DFT results

Q: What does r2SCAN+rVV10 give for Li5CaEuBi3 (space group #107)?
A: The net magnetization is 0.00 μB/atom.

Q: What does r2SCAN meta-GGA give for V4Ni2ZnB4 (space group Immm)?
A: The net magnetization is 0.00 μB/atom.

Task: estimate the r2SCAN meta-GGA result for Mn6FeIr2Ga (space group #109).
Answer: net magnetization 0.17 μB/atom

Q: What does r2SCAN+rVV10 give for NaSr2GdTe4 (space group #139)?
A: The net magnetization is 0.00 μB/atom.